compound  case  functional  remark  result
Al(Me-amd) adsorbed on Rh(111)  Me-amd: N,N'-dimethylacetamidinate  rev-vdW-DF2  -  closest Al(ads)–Rh(surf) contact 2.44 Å; intra-adsorbate Al–N bond length 1.93 Å; largest C-N bond length inside the adsorbate 1.44 Å; intra-adsorbate Al–C bond length 2.34 Å; carbon–carbon bond length in the adsorbate 1.49 Å
AlCpCl adsorbed on Al/Rh-terminated RhAl(110)  -  rev-vdW-DF2  some starts fell apart, so it may be short-lived  closest Al(ads)–Rh(surf) contact 2.50 Å; shortest Al-Al bond length at the adsorbate/surface interface 2.58 Å; closest C(ads)–Rh(surf) contact 2.26 Å; closest C(ads)–Al(surf) contact 2.32 Å; r_max(C–C), adsorbate-internal bonds 1.51 Å; intra-adsorbate Al–C bond length 2.22 Å